Simulation summary

- TaMnRh<sub>6</sub> (space group P4/mmm): r²SCAN compression modulus 250 GPa
- BaCuAgGe<sub>2</sub> (space group I-4m2): r²SCAN per-atom electron population of the occupied Ge(4s) states 1.6, E<sub>F</sub>-referenced center of mass of the occupied Ge 4s partial DOS -8.34 eV, per-atom electron population of the occupied Ge(4p) states 3.4, E<sub>F</sub>-referenced center of mass of the occupied Ge 4p partial DOS -2.45 eV